At the r2SCAN+rVV10 level, a freestanding (011)-oriented Hf₀.₅Zr₀.₅O₂ thin film 12 cation layers thick, cut from the ferroelectric orthorhombic Pca2_1 phase (c-axis polarization, alternating hafnium and zirconium planes, uncovered surfaces) (remark: not checked against measurements; it may have no barrier to the lower form; only metastable) shows a mean cation Bader charge in cation layer 7 (counted from the polarization's positive face) of 2.67 e, a mean cation Bader charge in cation layer 8 (counted from the polarization's positive face) of 2.67 e, a mean cation Bader charge in cation layer 9 (counted from the polarization's positive face) of 2.67 e, a mean cation Bader charge in cation layer 10 (counted from the polarization's positive face) of 2.67 e, a mean cation Bader charge in cation layer 11 (counted from the polarization's positive face) of 2.65 e and a mean cation Bader charge in cation layer 12 (counted from the polarization's positive face) of 2.61 e.